monoclinic GaAlN<sub>2</sub> in Pm, (010) in-plane biaxial strain of +2.4%; HSE06@PBE; theoretical smallest direct gap: 3.804 eV
orthorhombic AgNO<sub>2</sub> in Imm2, +1.2% [100] uniaxial strain; GW (G0W0 from PBE); theoretical smallest direct gap: 3.600 eV